| Formula | Method | Remark | ΔE_seg (reference: most stable solute site in bulk Mo, negative = segregation favored) [eV] |
|---|---|---|---|
| C diffusion along the Σ11 (113)[1-10] symmetric tilt grain boundary in bcc Mo | GGA-PBEsol | the same calculation in r2SCAN missed its lab check | -3.05 |